{"formula": "Hf1 O4 Zr1", "sg": "Pc", "case": "La on the Zr site paired with Y on the Zr site, polar orthorhombic phase, Hf and Zr in alternate (001) planes, charge 0, atom: O with 1 O at 1.50 Å, 1 Zr at 2.20 Å, 1 Y at 2.32 Å and 1 Hf at 2.38 Å, 2.3 Å from the defect", "xc": "r²SCAN ΔSCF", "remark": "such values missed their lab check", "O 1s XPS chemical shift vs. the equivalent site in the defect-free crystal [eV]": 2.93, "ΔEB(O 1s) relative to the perfect-crystal O site average [eV]": 2.71, "initial-state contribution to the O 1s core-level shift relative to the same site in the perfect crystal [eV]": 2.92, "final-state relaxation contribution to the O 1s BE shift from the perfect-lattice value at the same site [eV]": 0.01}
{"formula": "NiSi(010) (clean surface, Pnma indexing, b = shortest axis)", "case": "C atom (bonded to 3 H and C; one of 4 alike) of intact adsorbed SiH3(NiPr2), coverage = 0.89/nm2", "xc": "PBEsol ΔSCF on r²SCAN+rVV10 geometries", "remark": "not checked against measurements; the thin slab distorts; the surface is metastable, as it has a lower form", "C 1s CLS (reference: C bonded to 3 H and C in SiH3(NiPr2) gas, adsorbate-free surface WF added) [eV]": -0.96}